Simulation summary

TiZr in P2₁/m, no. 11 (at the lattice parameters of TiTa) was studied in DFT-r2SCAN (remark: doubtful), where its mean Fermi velocity equals 2.576 10⁵ m/s.
Within DFT-PBEsol, NiAu₃ in P4/mmm, no. 123 (remark: doubtful) is found to have a mean Fermi velocity of 4.271 10⁵ m/s.
Within rVV10, La₂IrNi in R3m, no. 160 (remark: doubtful) is found to have a mean Fermi velocity of 2.229 10⁵ m/s.
ScIn2Al in P4/mmm was studied in DFT-PBEsol (remark: doubtful), where its mean Fermi velocity equals 5.724 10⁵ m/s.